Calculated properties

Q: What does r²SCAN give for an O atom (bonded to 1 In and 2 Ga; 3.16 Å from the defect) at an O vacancy holding one H (charge +1; as H on metal; the missing O was bonded to 1 In, 1 Ga and 1 Zn; nearest metals Ga at 1.9 Å, In at 2.1 Å, Zn at 2.2 Å, Ga at 3.5 Å and Zn at 3.6 Å) in In-Ga-Zn oxide (amorphous, 1:4:1 metal atomic ratio) (remark: not checked against measurements; a learned potential made the glass; without the cell's charged background, about 0.2 eV higher per unit of positive charge; with the core hole its sign may differ)?
A: The O 1s binding energy shift in the initial-state approximation, relative to the O mean in the pristine film is -0.09 eV and the initial-state O 1s core-level binding energy shift relative to the same atom in the defect-free structure is 0.14 eV.

Q: What does HSE give for the Wᵢ defect in monoclinic HfO₂ (P2₁/c) (spin state with total moment 0 μB for defect charge +2 and 1 μB for defect charge +1)?
A: The trap level Et − Ev (2+/1+) is 3.89 eV and the trap depth Ec − Et (2+/1+) is 1.83 eV.

Q: What does DD-RSH-CAM + a hydrogenic model with r²SCAN's band mass give for Li on Pb's site in galena (PbS) (Fm-3m) (remark: spin-orbit coupling matters here, and is left out; this method missed its lab check)?
A: The trap level Et − Ev (0/1−) is 0.00 eV and the trap depth Ec − Et (0/1−) is 0.59 eV.

Q: What does LAK on r²SCAN geometries give for an O atom (bonded to 1 In and 2 Zn; 2.88 Å from the defect) at an O vacancy holding one H (charge -1; as H on metal; the missing O was bonded to 1 Ga and 2 Zn; nearest metals Zn at 1.4 Å, Ga at 1.8 Å, Zn at 2.0 Å, Zn at 3.4 Å and In at 3.6 Å) in amorphous In-Ga-Zn oxide (In:Ga:Zn = 1:1:4) (remark: such values missed their lab check; a learned potential made the glass; it may ionize in a larger cell; metals trap two of the electrons, and in HSE06 such forms are almost never as stable as charge +1)?
A: The ¹⁷O C_Q is 4.43 MHz.

Task: estimate the PBEsol at r²SCAN's lattice result for S_C–B_C in 4H-SiC (polytype: 4H, charge: 0, symmetry: C1 (almost Cs)).
Answer: average distance between the defect B atom and 4 neighboring Si atoms 1.903 Å

Q: What does rev-vdW-DF2//r²SCAN+rVV10 give for the reaction H2O(g) + C2H5* → OH* + C2H6(g) (exchange with a surface group; the molecule's H atom bonds to the surface group's C atom, and the rest of the molecule stays on the surface) at a surface Ga atom on GaN(0001) with H background coverage around the reaction site (3/4 ML H, with an H-terminated Ga neighbour, 1.05 nm² supercell) (remark: not checked against measurements)?
A: The activation barrier relative to the adsorbed state is 0.89 eV, the transition-state energy relative to the separated reactants is -0.29 eV and the backward barrier from the adsorbed products is 0.60 eV.

Q: What does r²SCAN+rVV10 give for the reaction Ge-O + NH3 → Ge-NH2 + H-O of one molecule with one Ge-O bond in vitreous GeO₂ (at one 1.76 Å bond picked as typical, with the attacked Ge bonded to O at 1.76, O at 1.76, O at 1.76 and O at 1.77 Å, and the leaving O to 2 Ge at an angle of 126° to the bond, before the molecule comes) (remark: a learned potential made the glass)?
A: The partial charge of the attacked germanium from Bader analysis is 2.48 e and the partial charge (Bader) on the leaving O is -1.26 e.

Q: What does optB88-vdW//rev-vdW-DF2 give for Ru(acac)2(CO)2 adsorbed on Ru(10-15) precovered with 1.2 acac per nm² (1.69 nm² cell, acac: acetylacetonate) (remark: the same calculation in rev-vdW-DF2 missed its lab check on clean surfaces; an adsorbed state may be short-lived; it binds differently on the clean surface)?
A: The E_ads − E_ads(clean surface), positive if weaker is 0.53 eV.